DFT results

orthorhombic N5Ta3, Cu(Ta), site 8f (6 × N, mean bond length 2.09 Å) / r²SCAN / nearest-neighbor Cu-N distance (charge state +2): 1.80 Å / Cu displacement from the ideal lattice site, charge state +2: 0.55 Å / nearest-neighbor Cu-N distance (charge state +1): 1.82 Å / Cu displacement from the ideal lattice site, charge state +1: 0.55 Å / nearest-neighbor Cu-N distance (charge state -3): 1.95 Å / Cu displacement from the ideal lattice site, charge state -3: 0.21 Å
GaN, Cu(Ga) / r²SCAN / nearest-neighbor Cu-N distance (charge state -2): 2.02 Å / Cu displacement from the ideal lattice site, charge state -2: 0.08 Å
Al3N4Y (Cm), Cu(Al), atomically ordered alloy, substitution at the 2a Wyckoff site, 4 neighbouring N atoms, average site–N distance 1.96 Å / r²SCAN / nearest-neighbor Cu-N distance (charge state -2): 1.96 Å / Cu displacement from the ideal lattice site, charge state -2: 0.53 Å